Computed values

LDA gives the (11-20) surface of Mg4ZnSe5 (R3m) (4.1 Å film) an electron affinity of 3.45 eV.
HSE06 predicts that the (110) surface of HfPtNiIn (F-43m) (4.5 Å film) has a work function of 4.18 eV.